First-principles data

Lu2Te3 in R-3c | PBEsol | hole effective mass (harmonic mean over directions): 0.193 m0